Calculated properties

InGaZnO4 in a low-density amorphous state at 5.24 g/cm³, In atom (bonded to 5 O at 2.05 to 2.64 Å), quenched, defect-free, sample ID 4 by r²SCAN (remark: such values missed their lab check, which had only other elements; a learned potential made the glass; the sign means little, as η is near 1) => C_Q(¹¹⁵In) -215 MHz, η (EFG) 0.95